Simulation summary

According to PET-OMat-S (machine-learned potential), FeCo2Ni2(110) surface (space group #107) (t_film = 7.0 Å) has a γ_surf of 2.5 J/m^2.

According to HSE06, Y3Ni2Zn(101) surface (space group #123) (t_film = 6.5 Å) (remark: doubtful: it includes the strain energy of another functional's geometry) has a γ_surf of 1.4 J/m^2.

At the PBEsol level, ZrNiAl(10-10) surface (space group #189) (t_film = 17.8 Å) shows a γ_surf of 2.3 J/m^2.

According to LDA, Ni3Ge2(0001) surface (space group #166) (t_film = 12.2 Å) (remark: doubtful: it includes the strain energy of another functional's geometry) has a γ_surf of 1.7 J/m^2.

According to PBEsol, Sn4S5(001) surface (space group #87) (t_film = 5.5 Å) has a γ_surf of 0.2 J/m^2.

According to N12, Hg2CuTi-type Mn2CoGa(110) surface (t_film = 6.0 Å) (remark: doubtful: it includes the strain energy of another functional's geometry) has a γ_surf of 2.6 J/m^2.

According to HSE06, Au3Cu2(001) surface (space group #12) (t_film = 13.4 Å) (remark: doubtful: it includes the strain energy of another functional's geometry) has a γ_surf of 1.1 J/m^2. In the lab, Cu0.4Au0.6 (alloy) shows a mean surface energy of 0.91 J/m² (1123 K).

According to r²SCAN, hafnium zirconate(110) surface (space group #141) (t_film = 5.3 Å) has a γ_surf of 1.9 J/m^2.

At the r²SCAN level, RbBa2TaO5(100) surface (space group #71) (t_film = 4.0 Å) shows a γ_surf of 0.5 J/m^2.

According to vdW-DF2, CeCuOS(100) surface (space group #129) (t_film = 3.8 Å) (remark: doubtful: it includes the strain energy of another functional's geometry) has a γ_surf of 0.7 J/m^2.

According to MACE-MPA-0 (machine-learned potential), the (100) surface of FePt2Ni8 (space group C2/m) (18.5 Å film) has a γ_surf of 2.3 J/m^2.

At the HSE06 level, IrRh2Pt(110) surface (space group #123) (t_film = 7.6 Å) (remark: doubtful: it includes the strain energy of another functional's geometry) shows a γ_surf of 2.8 J/m^2.